Simulation summary

With ωB97X-D3(BJ), we obtain for the gas-phase oxygen transfer Cu(acac) + N2O → CuO(acac) + N2 (acac: acetylacetonate) a reaction entropy change ΔS at 298 K and a pressure of 1 bar of 11.4 J/(mol K) and a ΔZPE_rxn of -9.1 kJ mol⁻¹.
Calculations on an F atom (in C5HF6O2; bonded to C; one of 6 alike) of reacted hexafluoroacetylacetone (enol) (split into C5HF6O2 (on Hf) and H (on O)) on monoclinic HfO2(001) after amination, with bridge-bonded NH2 at 3.8 nm⁻² and bridge-bonded OH at 3.8 nm⁻² (θ = 0.95 nm⁻²) with HSE06 ΔSCF on r²SCAN+rVV10 geometries (remark: its lab check passed, but had no case like this; the surface is metastable, as it has a lower form; other products may be lower) yield a F 1s core-level binding energy (CLBE, from the surface's pre-adsorption vacuum level, aligned to one measured peak) of 692.82 eV.
With r²SCAN with semicore states, we obtain for an O atom (bonded to 3 In and 2 Zn at 2.09 to 2.38 Å) in amorphous In-Ga-Zn oxide (In:Ga:Zn = 2:1:3) (defect-free, quenched sample 6) (remark: such values missed their lab check; a learned potential made the glass) a C_Q(¹⁷O) of -2.39 MHz.
With optB88-vdW on rev-vdW-DF2 geometries, we obtain for an ordered monolayer of the sulfonic acid C18H38O3S (R-SO3H → RSO3* + ½ H2, R = octadecyl) on clean Al(111) single-crystal surface (1-molecule cell, 4.84 molecules/nm²) (remark: not checked against measurements; noisy by about 0.05 eV) a bare-substrate work function of 4.26 eV.
With LAK on r²SCAN geometries, we obtain for the 105 O atoms in amorphous In-Ga-Zn oxide (In:Ga:Zn = 10:1:1) (defect-free, quenched sample 5) (remark: such values missed their lab check; a learned potential made the glass) a mean absolute ¹⁷O NQCC (C_Q) over all O nuclei of 3.09 MHz, a mean oxygen-17 quadrupolar coupling magnitude C_Q for the 40 atoms with 3 metal nearest neighbours of 4.14 MHz and a mean oxygen-17 quadrupolar coupling magnitude C_Q for the 64 atoms with 4 metal nearest neighbours of 2.44 MHz.
Calculations on tetragonal (P42/nmc) HfO2 with Er on 6.25% of the cation sites and compensating vacancies on 1.56% of the O sites (clamped to the polar phase's (111) plane at 0% biaxial strain, in its own lowest orientation, one quasi-random Hf30Er2O63 cell) with DFT (PBEsol) (remark: the same calculation in r2SCAN+rVV10 missed its lab check; the tetragonal cell is distorted, and is tetragonal only on average) yield a ΔE relative to the polar Pca2_1 film of 36.2 meV per formula unit.
Calculations on the reaction Mo(N(CH3)2)4* → Mo(N(CH3)2)3* + N(CH3)2* on Mo(321) precovered with 10.8 H per nm² (1.67 nm² cell) with rev-vdW-DF2 (remark: this method missed its lab check on clean surfaces' barriers) yield a forward barrier Ea,fwd, referenced to the adsorbed reactant of 0.19 eV and a TS energy vs. gas-phase reactant of -2.73 eV.
With optB86b-vdW on r²SCAN geometries, we obtain for a Co atom occupying a Si lattice site in trinickel silicide (Pm-3m) (remark: not checked against measurements) a dissolution energy of Co with elemental bulk Co and Si as reference states of 2.44 eV.
Calculations on an ordered monolayer of the phosphonic acid C10H6F17O3P (R-PO(OH)2 → RPO3H* + H*, R = 1H,1H,2H,2H-perfluorodecyl, H* on a surface anion) on bare α-Al2O3(1-102) (2.05 molecules per nm², 1 per cell) with BEEF-vdW on rev-vdW-DF2 geometries (remark: this kind of calculation missed its lab check; such changes were mostly too negative) yield a work function change upon coating (vacuum level shift, no band bending) of 0.66 eV.
Calculations on an N vacancy (charge -1; 2.3 Å into the amorphous Si3N4 from the interface at the N face (000-1) of Al0.25Ga0.75N; nearest its centre are H at 1.2 Å, N at 1.8 Å and Si at 2.0 Å) in a stack of Si3N4 on polar Al0.25Ga0.75N surfaces with PBEsol on HSE06 geometries (remark: atoms' shifts narrowly missed their lab check; one small model of the interface; includes a wider rearrangement of the stack; a bond of the stack has broken; a lower structure may be missing) yield an initial-state Si 2p XPS shift produced by the defect at a single atomic site 2.5 Å from its center of -1.06 eV and a defect-induced initial-state N 1s binding-energy shift for one atom 2.6 Å from the defect center (lower-valued of 2 site types at that distance) of -0.21 eV.
Calculations on gaseous GaCp3 (name: tris(cyclopentadienyl)gallium) with ωB97M-V//ωB97X-D3(BJ) yield a weight of C-centered 2p orbitals in the relaxed anion's excess-electron orbital of 35 %, a weight of Ga-centered 4p orbitals in the relaxed anion's excess-electron orbital of 34 %, a weight of Ga-centered 4s orbitals in the relaxed anion's excess-electron orbital of 25 % and a r_rms (added-electron orbital, anion at its optimized geometry) of 2.5 Å.
With DFT (r2SCAN), we obtain for a Si vacancy with added 3 H near the interface of pseudomorphic Si0.75Ge0.25 on Si(001) (3.4 Å deep in Si, measured from interface 1) (remark: one site in one model; this method missed its lab check) an equilibrium Si-H bond length, charge state 0 of 1.480 Å, a Si-H stretch harmonic vibrational frequency in the 0 charge state of 2215 cm⁻¹, a Si-H stretching-mode wavenumber including anharmonicity, charge state 0 of 2130 cm⁻¹, a harmonic Si–deuterium stretch wavenumber, q = 0 of 1594 cm⁻¹ and an anharmonic ν(Si-D), q = 0 of 1550 cm⁻¹.
Calculations on a defect pair of a Si interstitial and a substitutional Bi impurity in silicon (charge-state-specific ground-state geometry) with DFT (r2SCAN) yield a (0/+) CTL above the VBM of 0.43 eV, a pressure coefficient of ε(+1/0) − EV of 9 meV/GPa and a d(EC − ET)/dp, +1/0 level of -26 meV/GPa.
With HSE06 on r²SCAN geometries, we obtain for an In atom (bonded to 6 O; to 7 O without the defect; 2.47 Å from the defect) at an O vacancy (charge +2; the missing O was bonded to 1 In, 1 Ga and 1 Zn; nearest metals Ga at 2.4 Å, In at 2.5 Å, Zn at 2.6 Å, Ga at 2.8 Å and Zn at 3.3 Å) in InGaZnO4 in a low-density amorphous state at 5.24 g/cm³ (remark: such values missed their lab check, which had only other elements; a learned potential made the glass) a quadrupole coupling constant C_Q of ¹¹⁵In of 250 MHz.
With ωB97M-V/SMD//B3LYP-D4, we obtain for the first intermediate in the aqueous cleavage of the Si-Si bond of SiH2(OH)-SiH3 (a cluster model of silicon) by HF2⁻ with NH4⁺ (3 further explicit waters, etchant at 1 mol/L, its parts already together, associative path; at this point: adduct) a Wiberg bond index of the Si–Si bond to the leaving group of 0.96, an IAO charge on the central Si atom of 0.91 e, an intrinsic atomic orbital (IAO) charge of the departing silicon of 0.32 e and a Si–F Wiberg index for the newly created bond of 0.47.
With harmonic transition-state theory on optB88-vdW//rev-vdW-DF2, we obtain for Ni(tmeda)Cl2* + AlH3* → Ni(tmeda)Cl* + AlH3Cl* on the Al-terminated Ni2Al3(10-11) surface (tmeda: tetramethylethylenediamine) (remark: the same calculation in rev-vdW-DF2 missed its lab check on barriers; an earlier saddle may be higher) a log10 of the site-normalized forward rate constant in s⁻¹ at unit coverages, 200 °C of 6.5, a log10 of the site-normalized forward rate constant in s⁻¹ at unit coverages, 300 °C of 7.6, a log10 of the site-normalized forward rate constant in s⁻¹ at unit coverages, 400 °C of 8.4 and a log10 of the backward rate constant in site⁻¹ s⁻¹ at 300 °C and unit coverages of 4.4.
With LAK on r²SCAN geometries, we obtain for an O atom (bonded to 2 In and 2 Zn; 3.07 Å from the defect) at an O vacancy holding one H (charge -1; as H on metal; the missing O was bonded to 1 In and 3 Zn; nearest metals Zn at 1.8 Å, Zn at 2.0 Å, Zn at 2.2 Å, In at 2.7 Å and Zn at 3.0 Å) in amorphous In-Zn oxide (In:Zn = 1:5) (remark: such values missed their lab check; a learned potential made the glass; it may ionize in a larger cell; metals trap two of the electrons, and in HSE06 such forms are almost never as stable as charge +1; includes a lasting rearrangement of the glass) a C_Q(¹⁷O) of 2.00 MHz.
Calculations on the F-43m phase of GaSb with Ge-for-Sb substitution at 6.25% of the Sb positions (doping level 1.1×10²¹ cm⁻³) (periodic impurity array (q = 0), undoped r2SCAN+rVV10 latt. params., w/o SOC) with DFT (r2SCAN) (remark: the same calculation in HSE06 missed its lab check) yield an upward shift of the absorption onset energy of 0.643 eV, a hole Drude effective mass of 0.348 m_0 and a Drude plasma frequency of 2.09 eV.
Calculations on a defect pair of a Ti atom occupying a Hf lattice site and a Si antisite on the Hf site in hafnon (hafnium silicate) (charge +1, spin 1/2, about C1 symmetry, nucleus: Si with 5 O at 1.72 to 1.85 Å and 1 Si at 2.53 Å, part of the defect, 3.05 Å from the atom with the most spin) with hybrid DFT (HSE06) (remark: the isotropic part lacks core polarization) yield a weakest principal silicon-29 hyperfine coupling of 0.95 MHz, an intermediate-magnitude principal value of the ²⁹Si hyperfine tensor of 2.19 MHz and a silicon-29 hyperfine interaction along the principal axis of strongest coupling of 2.22 MHz.
With PBE0-D3(BJ)//ωB97X-D3(BJ), we obtain for the initial complex of YCl3 with SiH2Cl2 on the gas-phase ligand-exchange pathway to YHCl2 + SiHCl3 (calculated as a singlet) (remark: not checked against measurements) a relative enthalpy at 298 K (vs. separated reactants) of -60.8 kJ mol⁻¹.
Calculations on the cleavage of SiH3CH3* into SiH2CH3* and H* on the (111) face of Ni/Si-terminated NiSi predosed with 1.3 iPr-amd per square nanometre (1.54 nm² cell, iPr-amd: N,N'-diisopropylacetamidinate) with harmonic transition-state theory on r²SCAN+rVV10//rev-vdW-DF2 (remark: the same calculation in rev-vdW-DF2 missed its lab check on clean surfaces' barriers; only an estimate, as no saddle converged) yield a log10 of the backward rate constant in site⁻¹ s⁻¹ at 300 °C and unit coverages of 2.1 and a log₁₀ of the reaction probability per gas-surface collision at 300 °C, without blocking by the layer of -0.4.
With r²SCAN with semicore states, we obtain for an O atom (bonded to 1 In and 2 Ga at 1.91 to 2.10 Å) in indium gallium oxide (amorphous, 1 In per 2 Ga) (undefected host, quenched structure no. 3) (remark: such values missed their lab check; a learned potential made the glass) a C_Q(¹⁷O) of 3.38 MHz.
With HSE06 on r²SCAN geometries, we obtain for a Zn atom (bonded to 5 O; to 4 O without the defect; 3.22 Å from the defect) at an O vacancy holding one H (charge -1; as H on metal; the missing O was bonded to 3 In; nearest metals In at 1.8 Å, In at 2.0 Å, In at 3.0 Å, In at 3.5 Å and Zn at 3.5 Å) in indium zinc oxide (amorphous, 2 In per 1 Zn) (remark: such values missed their lab check; a learned potential made the glass; it may ionize in a larger cell; metals trap two of the electrons, and in HSE06 such forms are almost never as stable as charge +1; includes a lasting rearrangement of the glass) an electric quadrupole interaction constant C_Q(⁶⁷Zn) of -18.7 MHz.
Calculations on randomly placed I atoms on Ta sites in Ta (Im-3m) (6.0 per 100 lattice sites) with r²SCAN on PBEsol geometries yield a g(EF), electronic density of states per atom at the Fermi level of 1.0 states/(eV atom).